Simulation summary

MoReSe4 [R3m] by DFT-LDA => DOS within ~0.2 eV of EF 0.675 states/eV per atom
potassium iron bismuth arsenide KFe2BiAs [I4mm, no. 107], (100)-plane biaxial strain: +2.25%, cell clamped out of plane by WC => DOS within ~0.2 eV of EF 0.478 states/eV per atom, spin polarisation near the Fermi level 13.25 %, maximum atom-resolved spin moment 2.098 Bohr magnetons, E(ε) − E(0) 5.856 meV per atom, mean in-plane stress (negative in compression) 1.777 GPa
copper tin aluminum sulfide CuSnAl2S5 [P3m1, no. 156], under 2 GPa pressure by GGA-PBE => DOS within ~0.2 eV of EF 0.322 states/eV per atom
ordered Hf0.5Zr0.5N [Pmmn, no. 59], -2% isotropic strain within the (001) plane by r2SCAN meta-GGA => DOS within ~0.2 eV of EF 0.233 states/eV per atom, mean in-plane stress (negative in compression) -13.16 GPa
Ta2GeC [Immm, no. 71] by GGA-PBE => DOS within ~0.2 eV of EF 0.287 states/eV per atom, mean Fermi velocity ⟨vF⟩ 4.873 10⁵ m/s
tetragonal tungsten silicide, -1.5% isotropic strain within the (001) plane by r2SCAN meta-GGA => DOS within ~0.2 eV of EF 0.072 states/eV per atom
Ru-Pt-Mn compound RuPtMn2 [F-43m, no. 216], keeping the FePtMn2 lattice by AM05 (remark: doubtful) => DOS within ~0.2 eV of EF 1.445 states/eV per atom, mean Fermi velocity ⟨vF⟩ 2.479 10⁵ m/s, spin polarisation near the Fermi level 5.93 %, maximum atom-resolved spin moment 2.494 Bohr magnetons
Nb-Mo compound NbMo3 [Cmmm, no. 65] by optB88-vdW => DOS within ~0.2 eV of EF 0.532 states/eV per atom, mean Fermi velocity ⟨vF⟩ 7.039 10⁵ m/s
elemental iron [Fm-3m, no. 225] by AM05 => DOS within ~0.2 eV of EF 1.631 states/eV per atom, mean Fermi velocity ⟨vF⟩ 3.776 10⁵ m/s, spin polarisation near the Fermi level -6.76 %, modulus of rigidity (Hill average) 191.1 GPa, Young's modulus (Voigt–Reuss–Hill average) 477.4 GPa, elastic stiffness coefficient c11 469.6 GPa [expt.: Fe (Im-3m): Young's modulus 197 GPa (298 K); Fe (α bcc, Im-3m): shear modulus 82 GPa]
tantalum tin platinum sulfide TaSnPtS6 [P3m1, no. 156], [1-100] axis strained uniaxially by -2% by PBEsol+SOC => DOS within ~0.2 eV of EF 0.226 states/eV per atom
CSi3 [Pmn2_1, no. 31] by GGA-PBE (remark: doubtful) => DOS within ~0.2 eV of EF 0.100 states/eV per atom
gold tin antimonide AuSn8Sb [C222, no. 21], +1.5% isotropic strain within the (001) plane by AM05 => DOS within ~0.2 eV of EF 0.468 states/eV per atom